[LAK] YTaN2O (#26): enthalpy of formation = -2.25 eV atom⁻¹
[PBEsol] CrIr3(0001) slab (#194), 8.5 Å thick (remark: doubtful): mean density of states in a window of roughly ±0.2 eV centred on E_F = 0.974 states/eV per atom
[HSE03] ordered Cd0.8Zn0.2S0.6Se0.4(010) slab (#8), 6.2 Å thick: electron affinity = 3.77 eV
[r2SCAN] Co2In3 (#164), In_i[0], simulation box of 30 atoms (remark: doubtful): net spin magnetic moment per cell = 11.75 μB
[LDA] GaAl6P4As3 (#44), As_Al[0] (next to 1 As and 3 P), 28-atom simulation cell, with respect to the elemental phases (remark: doubtful: it includes the strain energy of another functional's geometry): ΔE_f = 2.56 eV
[HSE06] ordered In0.6Al0.4P (#5): volume per atom = 23.4 Å³ per atom
[r2SCAN+rVV10] Mg2CuAl (P4mm): mean density of states in a window of roughly ±0.2 eV centred on E_F = 0.326 states/eV per atom, Fermi velocity averaged over the Fermi surface = 10.36 10⁵ m/s
[r2SCAN+SOC] Na5GaGe2(001) slab (#11), 8.1 Å thick: ionization potential (IP) = 2.64 eV
[r2SCAN] Zn3Al2Te6 (#146), V_Zn[0], 33-atom simulation cell, with respect to the elemental phases: ΔE_f = 1.88 eV
[r2SCAN] Be4Cd11GaSe16 (#121): a-axis lattice constant = 11.75 Å, c = 11.79 Å
[HSEsol] ordered Zr0.25Ti0.75Au (#99), Hf_Zr, 1 out of 4: mean density of states in a window of roughly ±0.4 eV centred on E_F = 0.388 states/eV per atom
[optB88-vdW] ordered Hf0.5Zr0.5SeTe (#156), In_Zr (site 1 of 2), 1 out of 6 (remark: doubtful: it includes the strain energy of another functional's geometry): substitution energy = 3.04 eV